Computed values

| Crystal | Case | Method | Remark | Most stable charge state over the full Si bandgap [e] |
|---|---|---|---|---|
| SiO2 on Si(001), model 3 | Si dangling bond (backed by three Si, a centre of the Pb family) with Al in place of the Si near the interface, in the silicon, 0.9 Å away from interface 1 | HSE06 | one site in one model; shallow levels aren't counted | 0.00 |